Simulation summary

Q: What does r2SCAN on HSE06 geometries give for a Cl_O center in monoclinic ZrO₂ (charge +2, spin 1/2, on the O site with 3 Zr at a mean 2.09 Å, about C1 symmetry, nucleus: Zr with 7 O at 2.05 to 2.31 Å, 2.15 Å from the atom with the most spin) (remark: this charge is never the stable one; the isotropic part is numerically unsure by about 3 MHz; the isotropic part lacks core polarization; in a test radical the isotropic part was over 25% off the all-electron value)?
A: The ⁹¹Zr isotropic hyperfine coupling constant is 10.0 MHz.

Q: What does DD-PBE0 on HSE06 geometries give for Al on Hf's site next to a vacancy of O in HfZrO4 (Pc) (polar orthorhombic phase, Hf and Zr in alternate (001) planes, charge 0, spin 1/2, on the O site with 2 Hf and 2 Zr at a mean 2.19 Å, about C1 symmetry, nucleus: Zr with 6 O at 2.03 to 2.26 Å, 3.52 Å from the atom with the most spin) (remark: hardly checked against measurements for such a metal; much of the isotropic part may be the PAW potential's error; the isotropic part is numerically unsure by about 3 MHz; the orbital term is left out, and may be large; the isotropic part lacks core polarization)?
A: The ⁹¹Zr isotropic hyperfine coupling constant is -53.7 MHz.